First-principles data

Within r2SCAN, V2IrRh (Cmmm, #65) (1/1 superlattice) is found to have a mean distance from Rh to its 13 nearest neighbours of 2.724 Å.